formula & system & method & remark & Bader charge of the attacked Al [e] & Bader charge of the leaving O [e] \\
\hline
amorphous Al2SiO5 network & reaction Al-O + HCl → Al-Cl + H-O of one molecule with one Al-O bond, in the absence of the molecule, at one typical unreacted 1.91 Å bond, where the Al to be attacked has 6 O ligands and the leaving O binds 3 Al at 95° and 164° to that bond & r2SCAN+rVV10 & a learned potential made the glass & 2.53 & -1.64 \\